Compound & Space group & Method & Optical dielectric constant (real part, 633 nm) & Imaginary part of the dielectric constant at a wavelength of 633 nm \\
\hline
ZrMoC$_{2}$ & R$\bar{3}$m & r²SCAN & 0.55 & 17 \\
VFeRuGa & F$\bar{4}$3m & r²SCAN & 18 & 53 \\